Calculated properties

Within hybrid DFT (HSE06), a (010)-oriented orthorhombic Sc₂S₂Te surface [Immm] (5.1-Å-thick slab) is found to have a calculated lowest direct bandgap of 2.746 eV.
Pb substituting for Al (site 3 of 4) in TiCo2Ni3Al4 [P4mm] (1 in 16) was studied in hybrid DFT (HSE06), where its substitution energy E_sub equals 2.9 eV.
Within SG4, orthorhombic Cs₂AgCuBr₃Cl₃ [Fmm2] is found to have a formation energy per atom of -1.0 eV per atom.
Within PET-MAD-S 1.6 (machine-learned potential), triclinic Ba₂PbCaSe₃S [P1] is found to have a θ_D^el of 239.6 K.
Within BEEF-vdW, a (001)-oriented tetragonal TiTaSb surface [I4/mmm] (7.1-Å-thick slab) (remark: doubtful: it includes the strain energy of another functional's geometry) is found to have a γ_surf of 0.8 J m-2.
a (010)-oriented orthorhombic La₅Ga₂ surface [Ibam] (15.0-Å-thick slab) was studied in HSE12s, where its average DOS within approximately ±0.2 eV of the Fermi level equals 1.060 states/eV per atom.
Within MACE-MPA-0 (machine-learned potential), ThRh2B2C [I4/mmm] is found to have a V/N of 13 Å3/atom.
a (100)-oriented tetragonal BaMnFeAs₂ surface [I4̄m2] (7.9-Å-thick slab) was studied in DFT (r2SCAN), where its γ_surf equals 0.8 J m-2.
Within LDA (VWN), the (110) surface of HfTiMoPd [P4mm] (9.1 Å film) is found to have an average DOS within approximately ±0.2 eV of the Fermi level of 1.062 states/eV per atom.
Within HISS, La2Pt4ZnGa3 [P-4m2] is found to have an average DOS within approximately ±0.4 eV of the Fermi level of 0.528 states/eV per atom.
a (001)-oriented triclinic Au₈ZnAl₂ surface [P1̄] (6.6-Å-thick slab) was studied in PET-OMAD-S (machine-learned potential), where its γ_surf equals 0.9 J m-2.
monoclinic Tl₂CSe₂S [Cc] was studied in revPBE0 (remark: doubtful: it includes the strain energy of another functional's geometry), where its energy of mixing ΔE_mix (reference states: Tl₂CS₃ and Tl₂CSe₃, both in space group C2/c) equals -4.583 meV/atom.
Within DFT (r2SCAN), monoclinic ordered PbSnS₀.₅Te₀.₂₅Se₁.₂₅ [Pm] is found to have a V/N of 29 Å3/atom.
orthorhombic Fe₃Ga₂SiGe₃ [Cmcm] was studied in SevenNet-0 (machine-learned potential), where its V/N equals 14 Å3/atom.
Within hybrid DFT (HSE06), neutral V_Cs in cubic Cs₂NaYCl₆ [Fm3̄m] (30-atom supercell, referenced to the pure elements) (remark: doubtful: it includes the strain energy of another functional's geometry) is found to have a formation energy of 6.4 eV.
Within DFT-PBEsol, a (100) film of CaPd2InGa (about 9 Å thick (on the ordered crystal's own axes), with Sn for the outermost Ga) is found to have an average nearest-neighbour interatomic distance of 2.636 Å, a thickness between the outermost atoms of 7.508 Å and a separation between a replacement atom and the closest atom in the rest of the thin film of 2.587 Å.
hexagonal Mg₂Sc₃Ni₃ [P6₃/mcm] was studied in DFT (r2SCAN), where its unit-cell edge length a equals 7.688 Å and its length of lattice vector c equals 5.383 Å.
a (100)-oriented monoclinic Ti₆CN₂O₃ surface [C2/m] (6.4-Å-thick slab) was studied in DFT-PBEsol, where its vacuum work function equals 2.5 eV.
Within DFT (r2SCAN), a (100)-oriented orthorhombic Ca₃Zn surface [Pnma] (7.9-Å-thick slab) is found to have a calculated band gap of 0.0 eV.
Be_Pd in C11b Ti₂Pd (1 out of 9) was studied in DFT (r2SCAN), where its unit-cell edge length a equals 3.072 Å, its length of lattice vector c equals 10.06 Å, its mean dopant–neighbour distance over the 8 closest atoms equals 2.699 Å and its relative variation of the volume per atom equals -0.669 %.
W substituting for Hf in HfO2 [Pca21] (1 in 8) was studied in hybrid DFT (HSE06) (remark: doubtful: it includes the strain energy of another functional's geometry), where its substitution energy E_sub equals 6.5 eV.
Within GW (G0W0@r2SCAN), Bi_Mg (site 2 of 3) in monoclinic Mg₃Cd₃SSe₅ [Cm] (1 out of 9) is found to have a calculated widest DOS gap near the Fermi level E_F of 1.382 eV and a calculated HOMO-LUMO gap of 0.908 eV.
Within DFT (r2SCAN), tetragonal ordered CoGa₀.₇₅Al₀.₂₅ [P4/mmm] is found to have an average DOS within approximately ±0.2 eV of the Fermi level of 0.546 states/eV per atom, a G_VRH of 102.2 GPa, a Hill-averaged Young's modulus of 262.4 GPa, a stiffness matrix element C11 of 289.7 GPa, a stiffness matrix element C12 of 158.7 GPa and a stiffness matrix element C13 of 157.0 GPa.
a (101̄0)-oriented rhombohedral Y₄PdZn₂Al surface [R3̄m] (7.2-Å-thick slab) was studied in SOGGA, where its average DOS within approximately ±0.2 eV of the Fermi level equals 0.934 states/eV per atom.